Simulation summary

| Formula | Space group | measured | Method | Remark | Result |
|---|---|---|---|---|---|
| ordered SrLa4Sn0.5Si2.5O13 (110) surface | P1, triclinic | - | DFT-r2SCAN | - | surface energy per unit area 1.12 J/m2 |
| BaCu3S3 | Cmcm | - | DFT-HSE06 | - | theoretical Eg 0.00 eV |
| δ-TaN | Fm-3m | TaN (hexagonal): Young's modulus 590 GPa | DFT-r2SCAN | - | shear modulus G 120 GPa; elastic modulus (E) 324 GPa |
| RePt8 (110) surface | I4/mmm, tetragonal | - | DFT-r2SCAN | - | work function 5.58 eV |
| RuGe4 | I4/mcm | - | DFT-r2SCAN | - | ρ_calc 7.27 g/cc; signed distance to the hull of all other phases (positive above) 222 meV/atom; cohesive energy Ec 4.30 eV per atom; density of states at the Fermi level 0.44 per eV per atom |
| RbPdCd3 (100) surface | Imma, orthorhombic | - | DFT-r2SCAN | perhaps lowered by a distortion | surface energy per unit area 0.50 J/m2 |
| CaPd7 | Fm-3m, cubic | - | DFT-r2SCAN | - | bulk modulus B 146 GPa |
| ordered ZnTe0.875S0.125 | F-43m, cubic | - | r²SCAN+rVV10 | - | shear modulus G 26 GPa; elastic modulus (E) 67 GPa |
| beta-Ca3N2 | - | Ca3N2 (Ia-3): density 2.6 g/cm³ (298 K) | r²SCAN+rVV10 | - | ρ_calc 2.74 g/cc; signed distance to the hull of all other phases (positive above) 14 meV/atom; cohesive energy Ec 4.23 eV per atom |
| AgHg2AlTe4 | I-42m | - | r²SCAN+rVV10 | - | atomic volume 32.5 Å³/atom |
| hexagonal Ce2O3 | - | - | DFT-r2SCAN | the magnetic order is undecided | maximum magnetic moment on an individual atom 0.90 μB; magnetization 0.00 T; energy by which FM order is favored over the best competing order -0.6 meV per magnetic atom |
| Ba6PtTi5O18 | P3m1, trigonal | - | r²SCAN+rVV10 | - | bulk modulus B 141 GPa |
| Ta4Fe3 | P6/mmm, hexagonal | - | DFT-r2SCAN | - | ρ_calc 14.12 g/cc; signed distance to the hull of all other phases (positive above) 17 meV/atom; cohesive energy Ec 6.61 eV per atom; density of states at the Fermi level 0.72 per eV per atom |
| scheelite-type CaSeO4 | - | - | DFT-r2SCAN | - | magnetization M 0.00 μB per atom |
| BiGaO3 | R3m, rhombohedral | - | DFT-r2SCAN | - | atomic volume 12.5 Å³/atom |
| Pb5Nb3O12F | P63/m | - | DFT-r2SCAN | - | magnetization M 0.00 μB per atom |